Simulation summary

r2SCAN+rVV10 with HSE06 band edges predicts that PuBr3-type DyCl3 (010) contacted by hexagonal Ti (0001), lattice match 2 (remark: this method failed a lab check: a barrier's change between two metals on one substrate; 4f levels left out) has an electron barrier height of 0.196 eV and a hole barrier height of 4.59 eV.
HSE06 + spin-orbit coupling predicts that GaAs/MgS0.875Te0.125 on MgS(110) has a hole barrier from GaAs into MgS0.875Te0.125 of 1.65 eV, a theoretical band gap of GaAs of 1.31 eV and a theoretical band gap of MgS0.875Te0.125 of 3.44 eV.
r2SCAN+rVV10 gives a cubic NaCl (100)/orthorhombic TlI (111) junction a W_sep of 0.208 J/m2, a minimum distance across the interface d_min of 3.30 Å and a dipole potential step across the interface of -0.0974 eV.
r2SCAN+rVV10 with HSE06 band edges predicts that a HfNI/InSe van der Waals heterostructure (remark: this method failed a lab check: barrier for holes) has a hole barrier from InSe into HfNI of -1.20 eV.
r2SCAN+rVV10 gives Cmce Ga(111) on P63/mmc AgAlO2(10-10) (remark: this method failed a lab check: work of separation) a W_sep of 1.11 J/m2.
r2SCAN+rVV10 with HSE06 band edges gives a trigonal HfS2 (0001)/cubic K2SnCl6 (111) heterostructure a hole barrier from HfS2 into K2SnCl6 of 1.22 eV and an electron barrier from K2SnCl6 into HfS2 of -0.629 eV.
r2SCAN+rVV10 with HSE06 band edges gives wurtz-stannite Cu2CdSiSe4 (010) contacted by face-centered cubic Ag (111) (remark: this method failed a lab check: a barrier's change between two metals on one substrate) an electron barrier height of 0.363 eV and a hole barrier height of 1.21 eV.
r2SCAN+rVV10 with HSE06 band edges gives a hexagonal InN (11-20)/cubic BP (111)B heterostructure a hole barrier from InN into BP of -0.543 eV and an electron barrier from BP into InN of -1.81 eV.